Computed values

When a surface Mo atom (bonded to 10 Mo, and to In of the adsorbate; 0.1 Å below the adsorbate-free surface's top heavy atom; one of 2 alike) beside the adsorbed product of the step InMe3 → InMe2* + Me* on adsorbate-free Mo(110) (coverage 0.89 per nm²) is calculated with r2SCAN on r2SCAN+rVV10 geometries (remark: the product may have lower forms), the ground-state partial charge on Mo from Bader analysis is -0.10 e, the final-state Bader charge of Mo, including the core-hole charge is -0.56 e and the range (max − min) of Mo 3d5/2 shifts over like atoms in the initial-state approximation is 0.27 eV.